| formula | space group | system | theory | remark | result |
|---|---|---|---|---|---|
| Zn3Se2S | Cc | - | an estimate of the branch point (r2SCAN) | - | charge neutrality level above the VBM 1.34 eV |
| rhombohedral RbYS2(10-14) grown on tetragonal AlInAs2(100) [zincblende (110)] | - | - | r2SCAN+rVV10 with HSE06 band edges | - | barrier height for holes going from RbYS2 to AlInAs2 -1.45 eV; barrier height for electrons going from AlInAs2 to RbYS2 0.368 eV |
| ilmenite-type CaSnO3(0001)/trigonal CaMg2Sb2(0001) | - | - | r2SCAN+rVV10 | - | interfacial work of separation 0.962 J/m^2; shortest interatomic distance across the interface 2.07 Å; dipole potential step across the interface -4.13 eV |
| face-centered cubic Al(100)/tetragonal ZnGa2S4(100) | - | - | r2SCAN+rVV10 | - | shortest interatomic distance across the interface 2.24 Å; dipole potential step across the interface -1.06 eV |
| face-centered cubic Pt(110)/rhombohedral NaErS2(10-14), fit 2 | - | - | r2SCAN+rVV10 | this method failed a lab check: work of separation | interfacial work of separation 2.10 J/m^2 |
| Zn3Al2S6 | C2 | (20-1) surface | G0W0 from r2SCAN, with the vacuum from r2SCAN | - | quasiparticle ionisation energy (IE) from G_0W_0 7.17 eV; G0W0 electron affinity 2.86 eV |
| tetragonal CaO2(001)/tetragonal SnO2(110) | - | - | r2SCAN+rVV10 | - | interfacial work of separation 0.719 J/m^2; shortest interatomic distance across the interface 2.34 Å; dipole potential step across the interface -0.654 eV |
| Cu3Au-type HfIr3(110)/orthorhombic ScAlN2(110) [wurtzite (10-10)] | - | - | r2SCAN+rVV10 | - | shortest interatomic distance across the interface 2.02 Å; dipole potential step across the interface 1.64 eV |
| cubic MgSe(100) grown on cubic RuS2(100) | - | - | r2SCAN+rVV10 with HSE06 band edges | - | barrier height for holes going from MgSe to RuS2 -0.254 eV; barrier height for electrons going from RuS2 to MgSe 0.534 eV |
| Mo(110)–1L-SnS2 interface | - | - | r2SCAN+rVV10 | the sheet didn't stay whole | Wad (unrelaxed) 7.71 J/m^2; interlayer spacing at the contact 1.69 Å; contact work function 4.57 eV; shift of the vacuum level caused by the 2D overlayer 1.34 eV |
| P6/mmm TaB2(10-11) on F-43m GaP(110) | - | - | r2SCAN+rVV10 | - | shortest interatomic distance across the interface 1.95 Å; dipole potential step across the interface 0.00981 eV |
| Sn(100) in contact with N-terminated TaN(10−12) (tungsten carbide type) | - | - | r2SCAN+rVV10 | - | interfacial work of separation 1.23 J/m^2; Young–Dupré contact angle 0 °; metal–substrate distance 1.83 Å |
| Im-3m Na(100) on Pm-3m TiIr3(100), fit 4 | - | - | r2SCAN+rVV10 | - | interfacial work of separation 1.72 J/m^2; shortest interatomic distance across the interface 2.81 Å; work function of Na minus that of TiIr3 -2.50 eV |
| α-CaF2(111) grown on trigonal CaZn2P2(0001) | - | - | r2SCAN+rVV10 with HSE06 band edges | - | barrier height for holes going from CaF2 to CaZn2P2 -5.69 eV; barrier height for electrons going from CaZn2P2 to CaF2 2.31 eV |
| cubic CaS(100)/cubic FeSi(100) | - | - | r2SCAN+rVV10 | - | interfacial work of separation 0.995 J/m^2; shortest interatomic distance across the interface 2.45 Å; dipole potential step across the interface -1.23 eV |
| A15 W(100)/orthorhombic AlGaN2(010) [wurtzite (10-10)] | - | - | r2SCAN+rVV10 | this method failed a lab check: work of separation | interfacial work of separation 3.30 J/m^2 |